Computed values

With r2SCAN+rVV10, we obtain for LaO(O2) [C2/m] a min. optical phonon freq. of 114 cm⁻¹, a highest zone-centre phonon wavenumber with the longitudinal-optical (LO) correction of 1231 cm⁻¹, a total width of the hyperbolic bands of 377 cm⁻¹ and a lowest polar phonon frequency of 116 cm⁻¹. With r2SCAN+U, we obtain for CuBe4O5 [P-4m2] a min. optical phonon freq. of 23 cm⁻¹. Calculations on reidite-type hafnium orthosilicate with r²SCAN yield a min. optical phonon freq. of 151 cm⁻¹ and a width of the range with a negative dielectric constant within the 770–1250 cm⁻¹ window of 55 cm⁻¹. With r2SCAN+U, we obtain for Bi<sub>17</sub>W<sub>3</sub>O<sub>33</sub> [P1, #1] a min. optical phonon freq. of 28 cm⁻¹. With r2SCAN+rVV10, we obtain for lithium fluoroborate (LiBF<sub>4</sub>) [Cmcm, #63] a min. optical phonon freq. of 113 cm⁻¹, a highest zone-centre phonon wavenumber with the longitudinal-optical (LO) correction of 1218 cm⁻¹, a total width of the hyperbolic bands of 431 cm⁻¹ and a lowest polar phonon frequency of 230 cm⁻¹.